First-principles data

When In$_{2}$PSb in P3m1 (+0.5% biaxial strain in the (0001) plane) is calculated with SCAN, the D(E) averaged from about 0.2 eV below to about 0.2 eV above E$_{F}$ is 0.034 states/eV per atom.

When Cu$_{3}$Cd$_{3}$P$_{4}$ in P$\bar{4}$3m is calculated with PET-OMAD-S (machine-learned potential) (remark: without LO-TO splitting), the highest Γ-point phonon frequency is 317 1/cm.

We ran r2SCAN on Ni$_{2}$Cl$_{3}$Br in C2/m (remark: doubtful) and found that its average electron effective mass is 1.57 m₀.

We ran PBE+U on NaPbV2F9 in C2/c and found that its volume per atom is 14.1 Å^3/atom.

When Li2MgZnH6 in Fm-3m is calculated with PET-OMat-S (machine-learned potential), the lowest Γ-point phonon frequency excluding acoustic modes (imaginary reported as negative) is -609.4 1/cm.

When TaPtS4 in P2/m is calculated with PBE+D3(BJ), the D(E) averaged from about 0.2 eV below to about 0.2 eV above E$_{F}$ is 0.579 states/eV per atom.

We ran rev-vdW-DF2 on NbWAsP3 in Cm (-1.2% biaxial strain in the (001) plane) and found that its volume per atom is 15.9 Å^3/atom.

We ran LDA on Ba2BiTaO6 in P4/mmm (remark: doubtful: it includes the strain energy of another functional's geometry) and found that its formation enthalpy is -2.72 eV per atom.